Simulation summary

formula; symmetry; system; theory; remark; result
Co₂V; P3̄m1; -; PET-OMat-S (machine-learned potential); -; lowest optical phonon frequency at Γ (imaginary shown as negative) 67.38 cm⁻¹
InScN₂; P4/mmm; +0.5% [110] uniaxial strain; LDA; -; lowest optical phonon frequency at Γ (imaginary shown as negative) 146.1 cm⁻¹
AlB2-type tantalum diboride; -; -; r²SCAN; -; lowest optical phonon frequency at Γ (imaginary shown as negative) 411.4 cm⁻¹
Ge₂NF; Pmn2₁; -; LDA; doubtful; lowest optical phonon frequency at Γ (imaginary shown as negative) 42.67 cm⁻¹
AlGaIn₂Se₆; R3; -; SevenNet-l3i5 (machine-learned potential); -; lowest optical phonon frequency at Γ (imaginary shown as negative) 36.07 cm⁻¹
Ba₂GeMoO₆; P4/mmm; -; MACE-MPA-0 (machine-learned potential); -; lowest optical phonon frequency at Γ (imaginary shown as negative) -179.8 cm⁻¹
InGaAlSb3; P3m1; +1.5% biaxial strain in the (0001) plane, other dimensions held; PET-OMat-S (machine-learned potential); -; lowest optical phonon frequency at Γ (imaginary shown as negative) 33.04 cm⁻¹
Ti₄Si₃Ge; P2/m; -; PET-OMAD-S (machine-learned potential); -; lowest optical phonon frequency at Γ (imaginary shown as negative) 17.59 cm⁻¹
HgMn₄O₈; C2/m; -; MACE-MPA-0 (machine-learned potential); doubtful; lowest optical phonon frequency at Γ (imaginary shown as negative) 25.70 cm⁻¹
RbZn4As3; P4/mmm; -1.5% biaxial strain in the (001) plane; r²SCAN; doubtful: the k-mesh, or the interpolation on it, may be too coarse; lowest optical phonon frequency at Γ (imaginary shown as negative) 28.16 cm⁻¹
Ti₂V₂Si₃Sn; Pm; -; PET-OMat-S (machine-learned potential); -; lowest optical phonon frequency at Γ (imaginary shown as negative) 112.4 cm⁻¹
ZrHfSi₂O₈; I4̄m2; +3% (001) biaxial strain, out-of-plane dimension fixed; MACE-MPA-0 (machine-learned potential); -; lowest optical phonon frequency at Γ (imaginary shown as negative) 149.6 cm⁻¹
titanium monosilicide; Cmmm; strained +2.25% in shear between [010] and [001]; LDA; -; lowest optical phonon frequency at Γ (imaginary shown as negative) 132.9 cm⁻¹
L12 zirconium trialuminide; Pm3̄m; -; MACE-MPA-0 (machine-learned potential); -; lowest optical phonon frequency at Γ (imaginary shown as negative) 195.6 cm⁻¹
alpha-LiFeO2-type lithium indate; -; -; PBE; -; "lowest optical phonon frequency at Γ (imaginary shown as negative) 117.3 cm⁻¹; mean high-frequency relative permittivity 4.421; direction-averaged n(0) 2.103; extraordinary minus ordinary refractive index -0.004"
wurtzite InAs; P63mc; +1.5% biaxial strain in the (0001) plane; GFN1-xTB (tight binding); -; lowest optical phonon frequency at Γ (imaginary shown as negative) 19.07 cm⁻¹